Formula	Space group	Method	Remark	Mixing energy relative to Fe<sub>6</sub>BGe<sub>2</sub> and Fe<sub>6</sub>BSi<sub>2</sub> in the P-62m structure [meV/atom]
Fe<sub>6</sub>BSiGe	P-6, no. 174	r²SCAN-L	doubtful: it includes the strain energy of another functional's geometry	-1.031